First-principles data

With r²SCAN, we obtain for a Zn atom (bonded to 4 O; 2.99 Å from the defect) at interstitial H (charge +1; as a hydroxyl; nearest metals Zn at 2.4 Å, Zn at 2.5 Å, Zn at 2.5 Å, In at 2.7 Å and Ga at 2.9 Å) in InGaZnO4 in the amorphous state (remark: such values missed their lab check; a learned potential made the glass) a C_Q(⁶⁷Zn) of 25.1 MHz and an EFG tensor asymmetry of 0.70.